DFT results

r²SCAN gives tetragonal Al1 Sb16 Si7 Zn8(102) in I-4 a surface energy of 0.66 J/m².

r²SCAN gives triclinic As24 N8 Ru1 Sn15 Zn16(101) in P1 a surface energy of 0.71 J/m².

r²SCAN predicts that monoclinic C2 V5(010) in C2/m has a surface energy of 3.00 J/m².

r2SCAN+rVV10 gives monoclinic silicon dibromide dichloride(011) in P21/c a surface energy of 0.09 J/m².

r²SCAN gives the (111) surface of β-WB in Cmcm a surface energy of 2.32 J/m².

r2SCAN+rVV10 predicts that cubic Ga1 In3 Sb4(100) in P-43m has a surface energy of 0.71 J/m².

r²SCAN gives the (103) surface of Zr6CN2 in P42/mnm a surface energy of 2.33 J/m².

DFT-LDA predicts that orthorhombic Al2 Pd5 Si1(041) in Pbam has a surface energy of 1.68 J/m².

r2SCAN+D4 predicts that monoclinic As1 Se2(111) in C2 (remark: may be polar) has a surface energy of 0.37 J/m².

r²SCAN predicts that monoclinic Al1 U2(100) in C2/m has a surface energy of 1.64 J/m².

r²SCAN gives tetragonal Cd1 Mg3 Te16 Zn12(100) in I-4m2 a surface energy of 0.32 J/m².

r²SCAN gives the (100) surface of cubic CdO2 in Pa-3 a surface energy of 0.69 J/m².

r2SCAN+rVV10 predicts that the (110) surface of As5Se8 in F-43m has a surface energy of 0.20 J/m².

r²SCAN predicts that antiperovskite Fe3PtN(111) has a surface energy of 1.99 J/m².

r²SCAN predicts that tetragonal Se1 Zr3(111) in P42/n has a surface energy of 1.47 J/m².

r²SCAN gives rhombohedral indium trifluoride(01-15) in R-3c a surface energy of 0.64 J/m².

r²SCAN gives orthorhombic Cd1 O5 Ti2(110) in Cmcm a surface energy of 0.84 J/m².

r2SCAN+rVV10 predicts that tetragonal Ca1 Pb1 Te2(101) in I41/amd has a surface energy of 0.51 J/m².

r²SCAN predicts that monoclinic Ca15 Cd1 Ge16 O48(110) in Cm has a surface energy of 1.34 J/m².

GGA-PBEsol predicts that tetragonal Ge1 Ni5 P1(112) in P4/mmm (ISPIN = 1) has a surface energy of 1.76 J/m².

r²SCAN predicts that the (211) surface of UNi8 in I4/mmm (no spin) has a surface energy of 2.13 J/m².

r²SCAN predicts that tetragonal Ag2 P2 Si1(211) in I-42d has a surface energy of 0.90 J/m².

r²SCAN gives the (211) surface of Heusler Ni2HfAl in Fm-3m (no spin) a surface energy of 2.25 J/m².

r2SCAN+rVV10 predicts that tetragonal Cl1 Cu2 Se1(102) in I-42d has a surface energy of 0.38 J/m².